Formula	Space group	System	Theory	Remark	Result
V2N	P-31m	interstitial Na	PBEsol on r2SCAN geometries	not checked against measurements	heat of solution of Na from bulk sodium 7.41 eV
excess W atom in non-crystalline GeS2	-	charge +4, Fermi level at mid-gap, mean over cells' lowest sites	HSE06 on r2SCAN geometries	not checked against measurements; a learned potential made the glass; the guest binds to a flaw of the glass in some cells	solution energy relative to a free tungsten atom -3.11 eV
OsAl	Pm-3m	Sb on Al's site, rich limits set by the pure elements or spontaneous vacancies, ignoring other compounds	optB86b-vdW on r2SCAN geometries	not checked against measurements	dissolution energy of Sb from bulk Sb (Os-rich) 1.17 eV; dissolution energy of Sb from bulk Sb (Al-rich) 1.90 eV
excess Ru atom in non-crystalline La2Hf2O7	-	charge +4, Fermi level at mid-gap, mean over cells' lowest sites	r2SCAN	not checked against measurements; a learned potential made the glass	insertion energy relative to bulk Ru 3.98 eV; solution energy relative to a free ruthenium atom -2.29 eV
Ir1 Si1	Pnma, no. 62	Li_Si center, rich limits set by the pure elements or spontaneous vacancies, ignoring other compounds	RPBE on r2SCAN geometries	not checked against measurements	dissolution energy of Li from bulk Li (Ir-rich) 0.48 eV; dissolution energy of Li from bulk Li (Si-rich) 1.80 eV
Nb2N	P-31m	Li on Nb's site, rich limits set by the pure elements or spontaneous vacancies, ignoring other compounds	PBEsol on r2SCAN geometries	not checked against measurements	dissolution energy of Li from bulk Li (Nb-rich) 1.32 eV; dissolution energy of Li from bulk Li (N-rich) -0.28 eV
Si2 Ti1	Cmcm, no. 63	N at a vacancy trap on the Si sublattice, the lowest of the inequivalent Si sites, N next to 3 Si and 2 Ti, including the vacancy's formation, N taken from NH3 with release of H2, removed Si referred to the pure element	r2SCAN	not checked against measurements	heat of solution without zero-point correction 2.22 eV; heat of solution with zero-point correction 1.81 eV
N5 Ta4	I4/m, no. 87	F at a vacancy trap on the N sublattice, the lowest of the inequivalent N sites, F next to 4 Ta and 12 N, including the vacancy's formation, F taken from HF with release of H2, removed N referred to the pure element	RPBE on rescaled r2SCAN geometries	not checked against measurements	heat of solution without zero-point correction 2.42 eV; solution energy including r2SCAN zero-point energy 2.35 eV
Al3 Sc1	Pm-3m, no. 221	Y_Al center, rich limits set by the pure elements or spontaneous vacancies, ignoring other compounds	r2SCAN	not checked against measurements	dissolution energy of Y from bulk Y (Al-rich) 1.89 eV; dissolution energy of Y from bulk Y (Sc-rich) 1.23 eV
N1 Ti2	P4_2/mnm, no. 136	Pd_N center	RPBE on r2SCAN geometries	not checked against measurements	defect formation energy of dissolved Pd, chemical potentials set by bulk Pd and N2 6.43 eV
N3 Ta4	I4/mmm, no. 139	Be_Ta center, vacancy-ordered rock-salt structure, the lowest of the inequivalent sites	r2SCAN	not checked against measurements; the ideal crystal is unstable in this method	dissolution energy of Be with elemental bulk Be and Ta as reference states 1.27 eV
an extra Ti atom in porous organosilicate glass (SiCOH) with two methyl groups to three Si	-	charge +1, Fermi level at mid-gap, mean over cells' lowest sites	PBEsol on r2SCAN geometries	not checked against measurements; the glass is a bond-switching model	insertion energy relative to bulk Ti 1.96 eV; solution energy relative to a free titanium atom -3.86 eV
Al2 Au1	Fm-3m, no. 225	In_Au center	PBEsol on r2SCAN geometries	not checked against measurements	dissolution energy of In with elemental bulk In and Au as reference states 2.26 eV
TaN	P-6m2	Fe on Ta's site, rich limits set by the pure elements or spontaneous vacancies, ignoring other compounds	r2SCAN	not checked against measurements	dissolution energy of Fe from bulk Fe (Ta-rich) 2.74 eV; dissolution energy of Fe from bulk Fe (N-rich) 0.08 eV
excess Rh atom in non-crystalline Ta3N5	-	charge -1, Fermi level at mid-gap, mean over cells' lowest sites	r2SCAN	not checked against measurements; a learned potential made the glass; charge or spin leaves the guest in some cells	insertion energy relative to bulk Rh 0.83 eV; solution energy relative to a free rhodium atom -4.57 eV
a-TiSi2O6	-	one triplet O2 molecule, at one cell's lowest site, centred 3.09 Å from the nearest atom of the undisturbed glass, closest contact O to O 3.04 Å	PBE0-D3(BJ) on r2SCAN+rVV10 geometries	not checked against measurements; a learned potential made the glass; the search can miss sites where the gas takes an electron or reacts	gas insertion energy E_ins (w.r.t. the free gas, negative for binding) -0.25 eV